Computed values

| Compound | Space group | System | Method | Result |
|---|---|---|---|---|
| TaNbC2 | P4/mmm | - | r²SCAN | density of states within about 0.2 eV of the Fermi energy 0.326 states/eV per atom; mean carrier speed at the Fermi energy 8.982 10⁵ m/s; isotropically averaged Drude plasma energy 7.888 eV; ħω_p,ab 7.842 eV; c-axis Drude plasma frequency 7.979 eV; direction-averaged ρλ 7.243 10⁻¹⁶ Ω m² |
| β-lithium aluminide | - | ε_[110] = +1%, uniaxial | LDA | density of states within about 0.2 eV of the Fermi energy 0.172 states/eV per atom; mean carrier speed at the Fermi energy 5.518 10⁵ m/s; E_strained − E_unstrained 0.439 meV/atom; applied uniaxial stress (σ > 0 for tension) 0.932 GPa |
| arsenopyrite-type RuAsS | - | - | PET-OMAD-S (machine-learned potential) | bulk modulus B0 156 GPa |
| MgCNi3 | Pm-3m | - | PW91 | volume 11.2 A^3/atom |